Rh₂Sr in P6₃/mmc was studied in r2SCAN, where its magnetic moment per atom equals 0.00 Bohr magnetons per atom. KN₂Ta in I4̄2d was studied in r2SCAN+rVV10, where its magnetic moment per atom equals 0.00 Bohr magnetons per atom. Within r2SCAN, Pd₄Tl in I4/m is found to have a magnetic moment per atom of 0.00 Bohr magnetons per atom. Within PBE, Ce3In in Pm-3m is found to have a magnetic moment per atom of 0.84 Bohr magnetons per atom. Within r2SCAN, Ni₃Sc₂ in Immm is found to have a magnetic moment per atom of 0.00 Bohr magnetons per atom. TeSeI2 in R3m was studied in optB86b-vdW, where its magnetic moment per atom equals 0.00 Bohr magnetons per atom. Within PBE, AcPt in Pm3̄m is found to have a magnetic moment per atom of 0.00 Bohr magnetons per atom. BiCr₂LiO₈ in I4̄ was studied in r2SCAN+rVV10, where its magnetic moment per atom equals 0.00 Bohr magnetons per atom. Within PBE, ThPt in Pm-3m is found to have a magnetic moment per atom of 0.00 Bohr magnetons per atom. CaYCuI6 in C2 was studied in r2SCAN+rVV10, where its magnetic moment per atom equals 0.00 Bohr magnetons per atom. Within r2SCAN+rVV10, O₆SrTeZr in P312 is found to have a magnetic moment per atom of 0.00 Bohr magnetons per atom. Within r2SCAN, Cu₇Sc₂Sr in R3̄m is found to have a magnetic moment per atom of 0.00 Bohr magnetons per atom. EuF₃ in P6₃/mmc was studied in r2SCAN (remark: the magnetic order is undecided), where its magnetic moment per atom equals 1.50 Bohr magnetons per atom. K₂NbTe₈Zr₁₁ in Pmma was studied in r2SCAN, where its magnetic moment per atom equals 0.00 Bohr magnetons per atom. Within r2SCAN, AlCu₂ in P6̄2m is found to have a magnetic moment per atom of 0.00 Bohr magnetons per atom. Tl2CaO4 in Fd-3m was studied in r2SCAN, where its magnetic moment per atom equals 0.00 Bohr magnetons per atom.